DFT results

[r2SCAN] In₂SrBa [No. 225]: N(E_F) = 0.57 per eV per atom
[r2SCAN] Ga₃RuSc [No. 221]: N(E_F) = 0.26 per eV per atom
[r2SCAN] PtRh₂V₃ [No. 74]: N(E_F) = 0.79 per eV per atom
[r2SCAN+rVV10] Sn₂AuTe [No. 166]: N(E_F) = 0.42 per eV per atom
[r2SCAN+rVV10] Bi₃In₂Rb₃ [No. 63]: N(E_F) = 0.059 per eV per atom
[r2SCAN+rVV10] La₃SbI₃ [No. 214]: N(E_F) = 0.58 per eV per atom
[r2SCAN] Ga₁₂ZrSc₃ [No. 123]: N(E_F) = 0.37 per eV per atom
[r2SCAN] Au₃MoTi₄ [No. 123]: N(E_F) = 0.87 per eV per atom
[r2SCAN+rVV10] La4GeSe2S [Imma]: N(E_F) = 0.41 per eV per atom
[r2SCAN] InPd₂Ca₈ [No. 12]: N(E_F) = 0.59 per eV per atom
[r2SCAN] Y3CoC4 [P-1]: N(E_F) = 0.25 per eV per atom
[r2SCAN+rVV10] RhLa₂As₂ [No. 194]: N(E_F) = 0.68 per eV per atom
[r2SCAN] CuPd₂Sc [No. 225]: N(E_F) = 0.59 per eV per atom
[r2SCAN] In₂Pd₂SrBa [No. 164]: N(E_F) = 0.60 per eV per atom
[r2SCAN] Ti₅FeN₆ [No. 12]: N(E_F) = 0.39 per eV per atom
[r2SCAN] ScFeRu2C [P4/mmm]: N(E_F) = 0.39 per eV per atom
[r2SCAN] Ca₂SrGe₆ [No. 191]: N(E_F) = 0.41 per eV per atom
[r2SCAN] Rh₄Y₃Ge₁₃ [No. 223]: N(E_F) = 0.27 per eV per atom
[r2SCAN] Al₄Au₃Pu₂Si₂ [No. 65]: N(E_F) = 0.71 per eV per atom
[r2SCAN] In₂Mg₃Sc₃ [No. 47]: N(E_F) = 0.63 per eV per atom
[r2SCAN] Ga₆Fe₂Hf₃ [No. 59]: N(E_F) = 0.35 per eV per atom
[r2SCAN] AlFe₂B₂ [No. 127]: N(E_F) = 0.10 per eV per atom
[r2SCAN+rVV10] Ta₂TiSe₄S₂ [No. 156]: N(E_F) = 0.40 per eV per atom
[r2SCAN+rVV10] LaCaTe₂ [No. 166]: N(E_F) = 0.47 per eV per atom